Calculations on the fragmentation of the cyclic adsorbate CH(SiI₂)CHCHCHCH into Cp and SiI₂ adspecies on the nickel-terminated (100) facet of delta-Ni₂Si in the b < a < c setting with optB88-vdW//rev-vdW-DF2 (remark: the same calculation in rev-vdW-DF2 missed its lab check) yield an ETS − EIS, with the adsorbed reactant as initial state of 1.15 eV. With transition-state theory on rev-vdW-DF2//r2SCAN+rVV10, we obtain for the reaction [C2H3O2]* + Ru(EtCp)2 → EtCp* + [C2H3O2]Ru(EtCp)* (Ru(EtCp)2 = bis(ethylcyclopentadienyl)ruthenium) at a full inhibitor layer of acetic acid (bound by AcOH → C2H3O2* + ½ H2; 7.6 per nm²), less one molecule per cell, on Ru(0001) (clean surface) (1.57 nm² supercell, gas pressure 10 Pa) (remark: not checked against measurements; from a constrained structure, not a true saddle; with estimated vibrations) a log10 of the rate constant from the adsorbed state in s⁻¹ at 250 °C of -31.5. Calculations on an O atom (neighbours Zn at 1.91 Å (which has 5 O), Zn at 1.96 Å (4 O), In at 2.06 Å (5 O); 2.45 Å from the defect) at interstitial H (charge 0; as H on metal; nearest metals Zn at 1.7 Å, Zn at 2.0 Å, Zn at 3.0 Å, Zn at 3.2 Å and In at 3.3 Å) in amorphous In-Ga-Zn oxide (In:Ga:Zn = 1:1:4) with LAK on r2SCAN geometries (remark: a learned potential made the glass; the structure isn't a minimum in HSE06; this form is never the stable one in HSE06) yield a s-orbital spin population in the atom's PAW sphere of 0.004 electrons and a spin-up minus spin-down p occupancy of the atom's PAW sphere of 0.073 electrons. Calculations on splitting of chemisorbed (CH₃)₃CNH into adsorbed (CH₃)₃CN and a hydrogen adatom on Si-terminated MoSi₂(112) with the tetragonal structure with rev-vdW-DF2 (remark: this method missed its lab check) yield an ETS − EIS, with the adsorbed reactant as initial state of 1.44 eV. With DFT (r2SCAN), we obtain for the Σ13 (001) twist grain boundary in fcc Cu a distance from the center of the largest interstitial hole to the nearest nucleus of 1.90 Å. With r2SCAN+rVV10, we obtain for an La_Hf–V_O pair at the 180° domain wall lying in the (110) plane of the polar o-phase (Pca2₁) of HfO₂ (with the tetragonal pattern reversed and the polar layers in register, charge +1, defect at (0, 0, 0) and (0.25, -0.25, 0.25) of the non-polar parent's cell, 3-fold O site, one defect per 73 Å² of wall, wall moving with oxygen crossing the cation plane) (remark: not checked against measurements; the wall slides freely from some places; depends on the cell's width; uncorrected for its images' field, which can attract the wall) an overall activation energy for the domain wall to cross the defect, easier direction of 1.385 eV and a highest overall energy barrier for domain-wall motion past the defect in the harder direction of 1.386 eV. Calculations on a Si atom (bonded to 2 O at 1.64 to 1.65 Å and 2 Si at 2.36 Å; 5.6 Å from the defect's centre; 0.7 Å into the Si0.75Ge0.25 from the interface) at interstitial H (charge -1; 0.2 Å into the amorphous SiO2 from the interface) in a stack of Si₀.₇₅Ge₀.₂₅(001)/SiO₂ heterostructure with the Si₀.₇₅Ge₀.₂₅ epitaxially strained to Si with hybrid DFT (HSE06) (remark: one small model of the interface; the alloy is an ordered stand-in) yield an IAO-derived net atomic charge q(Si) in the ground state of 1.08 e. Calculations on the reaction [C5H7O2]* + Mo(C6H6)2 → [C5H7O2]Mo(C6H6)* + C6H6 at a full inhibitor layer of acetylacetone (enol) (bound by Hacac + NH2* → C5H7O2* + NH3; 3.4 per nm²), less one molecule per cell, on a-Si₃N₄ slab terminated by NH₂ (4.3 nm⁻²) and NH (4.3 nm⁻²) (in-plane cell area 1.16 nm²) with HSE06-D3(BJ)//r2SCAN+rVV10 (remark: not checked against measurements; a structure isn't fully relaxed; from a constrained structure, not a true saddle; its edge-sharing tetrahedra may be unusually reactive; one patch of a glass that a learned potential made; the slab has a lower form) yield an energy of the transition state with respect to the separated reactants of 0.93 eV. Calculations on S on Ag's site at the intrinsic stacking fault on (111) in Ag in Fm-3m (relative to its site in the bulk) with PBEsol on rescaled r2SCAN geometries (VASP) (remark: not checked against measurements) yield an E_seg (hexagonal stacking, 1.2 Å from the fault midplane) of -0.079 eV and a segregation energy in a cubic-stacked layer 3.6 Å from the fault centre of -0.040 eV. Calculations on a missing Hf atom in ordered Hf₀.₅Zr₀.₅O₂ in Pc (polar orthorhombic phase, Hf and Zr in alternate (001) planes, charge -1, spin 1/2, about C1 symmetry, nucleus: Zr with 7 O at 2.05 to 2.33 Å, 4.18 Å from the atom with the most spin) with PBEsol on HSE06 geometries (remark: the state is in doubt; the isotropic part is numerically unsure by about 3 MHz; the isotropic part lacks core polarization) yield an isotropic component of the ⁹¹Zr hyperfine tensor of -1.64 MHz. With r2SCAN+rVV10, we obtain for a zero-bias MIM junction of FE Hf₀.₅Zr₀.₅O₂(001) (Pca2_1) with Cu(111) on both sides (8 cation monolayers, chemically ordered, fcc Cu epitaxially strained to the ferroelectric, atomically sharp interfaces, monodomain, P referenced to the Fm-3m fluorite phase, layers counted along P) (remark: not checked against measurements) an avg. cation Bader charge, cation plane no. 7 of 2.67 e and an avg. cation Bader charge, cation plane no. 8 of 2.48 e. With ωB97M-V//ωB97X-D3(BJ), we obtain for gaseous AlMe2(OCH2CF3) (name: dimethyl(2,2,2-trifluoroethoxo)aluminium) a ΔE_relax (cation, neutral geometry → rearranged cation geometry) of -1.15 eV.